Calculated properties

Crystal; Symmetry; Functional; Result
Sn2IrRhCa; #129; r²SCAN; "Sn 5p orbital occupancy per atom 2.8; occupied Sn 5p band center relative to the Fermi level -3.46 eV"
In2Co3O8; #12; r2SCAN+U; net magnetic moment μ 0.1 μ_B/atom
CdCuDy; #189; r²SCAN; "unscreened free-electron (Drude) plasma energy 4.29 eV; minimum unscreened ħω_p over polarizations 3.71 eV; energy of the lowest plasmon mode 12.13 eV; solar absorptance α_s (opaque) 38 %; visible transmittance T_vis at a film thickness of 10 nm 26 %; hyperbolic bandwidth 0.00 eV"
Ru2ZnO6; #136; r²SCAN; effective mass of electrons 1.70 m0